Computed values

According to r2SCAN, Mn on In's site in zinc-blende InAs (F-43m) (charge -1, 5 unpaired electrons) has a distance between Mn and its 4 nearest As neighbours of 2.54 Å.